Computed values

* ZrSiO₄ [#141], zirconium-site tin (SnZr): r2SCAN (remark: this charge state isn't settled) r_min(Sn–O), charge state q = +1 2.07 Å, off-center displacement of Sn (charge state +1) 0.10 Å
* RhSc₃C₄ [#71], r²SCAN geometry, a < b < c setting: HSE06 (remark: the lattice has imaginary phonons at 295 K in one or more functionals) Sharvin conductance per unit area through the (001) plane 0.105 ×10¹⁵ S/m², Sharvin conductance per unit area through the (100) plane 0.517 ×10¹⁵ S/m², Sharvin conductance per unit area through the (010) plane 0.501 ×10¹⁵ S/m², Sharvin conductance per unit area through the (110) plane 0.487 ×10¹⁵ S/m², Sharvin conductance per unit area through the (101) plane 0.500 ×10¹⁵ S/m², Sharvin conductance per unit area through the (011) plane 0.474 ×10¹⁵ S/m²
* the gas-phase reaction Ti(NMe2)3(NC4H8) → Ti(NMe2)3 + NC4H8, NC4H8: pyrrolidino: a collision-limit estimate on PBE0-D3(BJ) (remark: not checked against measurements) log10 of the upper limit to the high-pressure-limit rate constant (s⁻¹) at 200 °C -15.0, log10 of the upper limit to the high-pressure-limit rate constant (s⁻¹) at 300 °C -8.9, log10 of the upper limit to the high-pressure-limit rate constant (s⁻¹) at 400 °C -4.7
* ordered Hf₀.₅Zr₀.₅O₂ [#2], oxygen-site hydrogen (HO), at the 2i position of the ordered alloy, a site surrounded by 1 Hf, 2 Zr and 1 O atoms at 2.20 Å on average: HSE06 (remark: the carriers may be the host's own; a further charge may be stable; this method missed its lab check) maximum stable charge state, q_max 1 e